{"compound": "bare Ru(0001) surface relative to amorphous HfO2 with 6.7 OH nm⁻²", "system": "initial uptake of bis(ethylcyclopentadienyl)ruthenium after the inhibitor 3-hexyne (100 Pa; a layer with a one-molecule gap in each cell wherever it stays), precursor at 10 Pa", "method": "transition-state theory on optB88-vdW//r2SCAN+rVV10 (no better than guessing on published processes)", "remark": "r2SCAN+rVV10 missed its lab check on sticking probabilities; first steps on ideal surfaces, not a film's selectivity; one patch of a glass that a learned potential made; the limits are for a further step that takes 1 s or no time; this approach missed its lab check on selectivity; uptake on Ru(0001) is rough", "lower estimate of log10 of the relative uptake rate, Ru(0001) vs. HfO2, at T = 150 °C": -5.5, "lower estimate of log10 of the relative uptake rate, Ru(0001) vs. HfO2, at T = 250 °C": -5.5, "upper end of the range of log10(rate on Ru(0001) / rate on HfO2) for uptake at 150 °C": 7.4, "upper end of the range of log10(rate on Ru(0001) / rate on HfO2) for uptake at 250 °C": 5.2}